Calculated properties

o-HfO₂ (No. 29), interstitial hydrogen (Hᵢ), q = -1, point group C1 | HSE06 at r2SCAN's lattice | mean distance from H to 2 Hf neighbours (for the defect's H, 96-site cell, one k-point) 1.967 Å